crystal; symmetry; functional; result; expt.
VFe2Co; #216; DFT-r2SCAN; "density 7.81 g/cc; formation energy ΔEcp relative to the most competing phases 70 meV atom⁻¹; atomisation energy per atom 4.78 eV/atom; total DOS at the Fermi energy 0.55 per eV per atom"; -
K2BaMo2O8; #166; r²SCAN+rVV10; "density 4.11 g/cc; formation energy ΔEcp relative to the most competing phases -7 meV atom⁻¹; atomisation energy per atom 5.52 eV/atom"; -
ScTiB4; #51; DFT-PBEsol; "density 4.16 g/cc; formation energy ΔEcp relative to the most competing phases 14 meV atom⁻¹; total DOS at the Fermi energy 0.23 per eV per atom"; -
NaCl-type neodymium monotelluride; -; r²SCAN+rVV10; "density 7.12 g/cc; formation energy ΔEcp relative to the most competing phases -63 meV atom⁻¹; total DOS at the Fermi energy 0.55 per eV per atom"; density 7.4 g/cm³ (cubic, theoretical density)
Li2YScGe2; #115; DFT-r2SCAN; "density 3.64 g/cc; formation energy ΔEcp relative to the most competing phases 142 meV atom⁻¹; atomisation energy per atom 3.82 eV/atom"; -
MgSnO2F2; Pmmm; DFT-r2SCAN; "density 5.00 g/cc; formation energy ΔEcp relative to the most competing phases 97 meV atom⁻¹; atomisation energy per atom 4.82 eV/atom"; -
vanadium dioxide; #61; r²SCAN+U; density 4.47 g/cc; VO2 (P21/c): density 4.68 g/cm³
sodium nitride; #62; DFT-r2SCAN; "density 1.94 g/cc; formation energy ΔEcp relative to the most competing phases 276 meV atom⁻¹; atomisation energy per atom 1.78 eV/atom; total DOS at the Fermi energy 0.04 per eV per atom"; -
CaGdTiMoO6; P21; r²SCAN+U; "density 6.04 g/cc; formation energy ΔEcp relative to the most competing phases 26 meV atom⁻¹"; -
SrIr2O6; P-31m; DFT-r2SCAN; "density 7.46 g/cc; formation energy ΔEcp relative to the most competing phases 13 meV atom⁻¹; atomisation energy per atom 5.08 eV/atom"; -
ZnBeS2; P-4m2; DFT-r2SCAN; "density 3.40 g/cc; formation energy ΔEcp relative to the most competing phases 32 meV atom⁻¹; atomisation energy per atom 3.86 eV/atom"; -
Ba2CeThAs4; #74; r²SCAN+rVV10; "density 6.30 g/cc; formation energy ΔEcp relative to the most competing phases 22 meV atom⁻¹; atomisation energy per atom 4.95 eV/atom"; -
AlNb4V3O16; Pmm2; r²SCAN+U; "density 5.13 g/cc; formation energy ΔEcp relative to the most competing phases 23 meV atom⁻¹"; -
CuGeSiBAs4; I-4; DFT-r2SCAN; "density 5.16 g/cc; formation energy ΔEcp relative to the most competing phases 72 meV atom⁻¹; atomisation energy per atom 3.79 eV/atom"; -
LaOSe; Cmce; DFT-r2SCAN; "density 6.16 g/cc; formation energy ΔEcp relative to the most competing phases 29 meV atom⁻¹; atomisation energy per atom 5.94 eV/atom"; -
CsAgIn2Te4; #15; DFT-r2SCAN; "density 5.18 g/cc; formation energy ΔEcp relative to the most competing phases 1 meV atom⁻¹; atomisation energy per atom 2.84 eV/atom"; -
AgPbBiSe3; Imm2; r²SCAN+rVV10; "density 8.12 g/cc; formation energy ΔEcp relative to the most competing phases 32 meV atom⁻¹; atomisation energy per atom 3.23 eV/atom"; -
LiAlGeSi6As2; #11; DFT-r2SCAN; "density 3.11 g/cc; formation energy ΔEcp relative to the most competing phases 39 meV atom⁻¹; atomisation energy per atom 4.09 eV/atom"; -
HgAsP; #92; r²SCAN+rVV10; "density 6.91 g/cc; formation energy ΔEcp relative to the most competing phases 44 meV atom⁻¹; atomisation energy per atom 2.41 eV/atom"; -
Pd2ZrIn; Fm-3m; DFT-r2SCAN; "density 9.76 g/cc; formation energy ΔEcp relative to the most competing phases -28 meV atom⁻¹; atomisation energy per atom 4.82 eV/atom; total DOS at the Fermi energy 0.65 per eV per atom"; -
Cs2Cd4ZnSnSe8; #15; r²SCAN+rVV10; "density 5.12 g/cc; formation energy ΔEcp relative to the most competing phases 4 meV atom⁻¹; atomisation energy per atom 2.99 eV/atom"; -
Ta3Mo4Re2Fe; #123; DFT-r2SCAN; "density 14.29 g/cc; formation energy ΔEcp relative to the most competing phases 119 meV atom⁻¹; atomisation energy per atom 6.76 eV/atom; total DOS at the Fermi energy 0.48 per eV per atom"; -
Mg3NiO4; #123; r²SCAN+U; "density 4.38 g/cc; formation energy ΔEcp relative to the most competing phases 6 meV atom⁻¹"; -
calcium metaborate; #15; DFT-r2SCAN; "density 2.72 g/cc; formation energy ΔEcp relative to the most competing phases 25 meV atom⁻¹; atomisation energy per atom 6.60 eV/atom"; CaB2O4 (calciborite, Pccn): density 2.89 g/cm³ (calculated from X-ray cell)
Rb3HgO(PO4); Cm; DFT-r2SCAN; "density 3.89 g/cc; formation energy ΔEcp relative to the most competing phases 117 meV atom⁻¹; atomisation energy per atom 3.88 eV/atom"; -
Zr3Co3CuSnBi2; #44; r²SCAN+rVV10; "density 9.73 g/cc; formation energy ΔEcp relative to the most competing phases 89 meV atom⁻¹; atomisation energy per atom 4.89 eV/atom"; -
nitrosyl fluoride; #62; r²SCAN+rVV10; "density 2.06 g/cc; formation energy ΔEcp relative to the most competing phases -11 meV atom⁻¹; atomisation energy per atom 3.35 eV/atom"; NOF (solid): density 1.719 g/cm³
Co2Al4O9; P-3; DFT-r2SCAN; "density 4.83 g/cc; formation energy ΔEcp relative to the most competing phases 13 meV atom⁻¹; atomisation energy per atom 5.93 eV/atom"; -
VW2O6; #136; DFT-r2SCAN; "density 8.81 g/cc; atomisation energy per atom 6.49 eV/atom; total DOS at the Fermi energy 0.077 per eV per atom"; -
Ni9O13; C2/m; r²SCAN+U; density 5.53 g/cc; -
Li2SnWN4; #31; DFT-r2SCAN; "density 6.05 g/cc; atomisation energy per atom 4.72 eV/atom"; -
hafnium titanate; #15; DFT-r2SCAN; "density 7.66 g/cc; atomisation energy per atom 7.29 eV/atom"; HfTiO4 (Pbcn): density 7.21 g/cm³